DFT results

DFT (r2SCAN) run on Au6Zn [R-3], at 5 GPa finished: cell parameter a = 11.89 Å, cell length c = 2.858 Å, theoretical density = 17.76 g/cm3, average nearest-neighbor distance ⟨dNN⟩ = 2.638 Å, average Zn-site bond length (8 nearest neighbors) = 2.693 Å
DFT (r2SCAN) run on PtAu₄Cu₃ [Pmmm], using the NiAu₄Cu₃ cell parameters finished: bulk modulus B0 = 218 GPa